* δ-tungsten mononitride, uniaxial ε_[1-100] = +1%, ε⊥ = 0: r2SCAN electronic DOS in a window of about ±0.2 eV centered on the Fermi energy 0.499 states/eV per atom, mean Fermi velocity ⟨vF⟩ 7.219 10⁵ m/s, elastic strain energy 1.998 meV per atom, longitudinal stress in uniaxial tension (+) or compression (−) 6.561 GPa
* NaCl-type tin antimonide, +3% (001) biaxial strain: SCAN electronic DOS in a window of about ±0.2 eV centered on the Fermi energy 0.501 states/eV per atom, mean Fermi velocity ⟨vF⟩ 12.87 10⁵ m/s, elastic strain energy 22.77 meV per atom, average in-plane stress (tensile positive) 3.853 GPa
* Li3Ga (Fm-3m): PBE electronic DOS in a window of about ±0.2 eV centered on the Fermi energy 0.401 states/eV per atom, mean Fermi velocity ⟨vF⟩ 8.071 10⁵ m/s, modulus of rigidity (Hill average) 16.45 GPa, Young's modulus (Voigt–Reuss–Hill average) 41.07 GPa, elastic stiffness coefficient c11 35.67 GPa, elastic stiffness coefficient c12 22.97 GPa
* GeNbCSn (Pmm2): optB88-vdW electronic DOS in a window of about ±0.2 eV centered on the Fermi energy 0.673 states/eV per atom, mean Fermi velocity ⟨vF⟩ 3.863 10⁵ m/s
* Bi1 Ga1 I1 (P-3m1): PBE+D3(BJ) (remark: doubtful) electronic DOS in a window of about ±0.2 eV centered on the Fermi energy 0.395 states/eV per atom
* Hf1 Lu1 (P-6m2): PBEsol electronic DOS in a window of about ±0.2 eV centered on the Fermi energy 1.274 states/eV per atom, mean Fermi velocity ⟨vF⟩ 2.773 10⁵ m/s
* Ca3Pb (Pm-3m), +2% biaxial strain in the (110) plane, other dimensions held: WC (remark: doubtful: the average over energy may be far from the value at the Fermi level itself, and can even change the other way) electronic DOS in a window of about ±0.2 eV centered on the Fermi energy 0.792 states/eV per atom, mean Fermi velocity ⟨vF⟩ 1.672 10⁵ m/s
* rock-salt CdTe (Fm-3m): PW91 electronic DOS in a window of about ±0.2 eV centered on the Fermi energy 0.449 states/eV per atom, mean Fermi velocity ⟨vF⟩ 5.295 10⁵ m/s
* Ni1 O2 Pt1 (R-3m): WC (remark: not the ground state) electronic DOS in a window of about ±0.2 eV centered on the Fermi energy 0.475 states/eV per atom, spin polarization P close to the Fermi level 69.07 %, max. atomic spin moment ms 0.871 μ_B
* copper thiophosphate (Cu3PS4) (Pm), +1.6% equibiaxial strain in (001), other strain components zero: r2SCAN electronic DOS in a window of about ±0.2 eV centered on the Fermi energy 0.411 states/eV per atom, elastic strain energy 5.012 meV per atom, average in-plane stress (tensile positive) 2.977 GPa
* Ga2 N1 P1 (P-6m2): PBE (remark: doubtful) electronic DOS in a window of about ±0.2 eV centered on the Fermi energy 0.076 states/eV per atom
* AgGaS2 (Pmn21): WC electronic DOS in a window of about ±0.2 eV centered on the Fermi energy 0.027 states/eV per atom
* Zr3CN (R3m): PBEsol electronic DOS in a window of about ±0.2 eV centered on the Fermi energy 0.697 states/eV per atom, free-carrier plasma energy averaged over all directions 2.974 eV, unscreened plasma energy in the basal plane 3.222 eV, intraband plasma frequency ωp (E ∥ c) 2.400 eV, product of resistivity and electron mean free path, averaged over directions 15.42 10⁻¹⁶ Ω m², in-plane ρ0 × λ (⊥ c) 13.58 10⁻¹⁶ Ω m²
* Cu1 F1 In1 N1 (R3m): PBE+D3(BJ) electronic DOS in a window of about ±0.2 eV centered on the Fermi energy 0.226 states/eV per atom, mean Fermi velocity ⟨vF⟩ 1.922 10⁵ m/s
* ordered Zr0.5Ti0.5Si (P21/m): PBE+SOC electronic DOS in a window of about ±0.2 eV centered on the Fermi energy 0.302 states/eV per atom
* Ni2Cu3Ag3 (P-6m2): r2SCAN electronic DOS in a window of about ±0.2 eV centered on the Fermi energy 0.477 states/eV per atom
* Au5 Bi1 (R32), uniaxial ε_[1-100] = +1.6%, ε⊥ = 0: LDA electronic DOS in a window of about ±0.2 eV centered on the Fermi energy 0.264 states/eV per atom
* C1 Nb1 S1 Y1 (R3m): optB88-vdW electronic DOS in a window of about ±0.2 eV centered on the Fermi energy 0.277 states/eV per atom, mean Fermi velocity ⟨vF⟩ 3.108 10⁵ m/s
* Mn4GaAlB4 (C2/m): revPBE electronic DOS in a window of about ±0.2 eV centered on the Fermi energy 0.525 states/eV per atom, spin polarization P close to the Fermi level 37.94 %, max. atomic spin moment ms 0.461 μ_B
* rock-salt yttrium arsenide, pressurized to 1.5 GPa: r2SCAN electronic DOS in a window of about ±0.2 eV centered on the Fermi energy 0.081 states/eV per atom
* RuNi (P4/mmm), +3% uniaxial strain along [100], other dimensions held: PBEsol electronic DOS in a window of about ±0.2 eV centered on the Fermi energy 1.404 states/eV per atom, mean Fermi velocity ⟨vF⟩ 3.654 10⁵ m/s, elastic strain energy 13.05 meV per atom, longitudinal stress in uniaxial tension (+) or compression (−) 11.25 GPa
* VNBr (Cmmm), at 6 GPa: PBE electronic DOS in a window of about ±0.2 eV centered on the Fermi energy 0.417 states/eV per atom, spin polarization P close to the Fermi level 57.64 %, max. atomic spin moment ms 0.729 μ_B
* Co2Si (Fm-3m): PBE electronic DOS in a window of about ±0.2 eV centered on the Fermi energy 1.400 states/eV per atom, mean Fermi velocity ⟨vF⟩ 2.992 10⁵ m/s, spin polarization P close to the Fermi level -41.43 %, modulus of rigidity (Hill average) 45.07 GPa, Young's modulus (Voigt–Reuss–Hill average) 125.1 GPa, elastic stiffness coefficient c11 280.0 GPa [measured: Co2Si (Pnma): Young's modulus 150 GPa]
* Hf1 Mo1 Si4 Zr2 (Pm): r2SCAN electronic DOS in a window of about ±0.2 eV centered on the Fermi energy 0.467 states/eV per atom
* Ti3 W1 (R-3m): PBE electronic DOS in a window of about ±0.2 eV centered on the Fermi energy 1.809 states/eV per atom, mean Fermi velocity ⟨vF⟩ 2.759 10⁵ m/s
* Si4 Ta3 V1 (Pmm2): rev-vdW-DF2 electronic DOS in a window of about ±0.2 eV centered on the Fermi energy 0.394 states/eV per atom
* rock-salt lanthanum phosphide (Fm-3m): PBE (remark: doubtful) electronic DOS in a window of about ±0.2 eV centered on the Fermi energy 0.081 states/eV per atom
* Ru1 Sn1 Ti1 (P63/mmc): RPBE electronic DOS in a window of about ±0.2 eV centered on the Fermi energy 0.679 states/eV per atom
* As2 Nb4 O1 (P-6m2), in the Nb4P2O lattice: MS2 electronic DOS in a window of about ±0.2 eV centered on the Fermi energy 0.388 states/eV per atom
* Ga1 Pt7 (Fm-3m): WC electronic DOS in a window of about ±0.2 eV centered on the Fermi energy 1.136 states/eV per atom
* Sn2CGe (R3m), +2.25% biaxial strain in the (0001) plane, other dimensions held: revPBE electronic DOS in a window of about ±0.2 eV centered on the Fermi energy 0.170 states/eV per atom
* Al4 Ir2 Ni1 Pt1 (Pm): r2SCAN electronic DOS in a window of about ±0.2 eV centered on the Fermi energy 0.435 states/eV per atom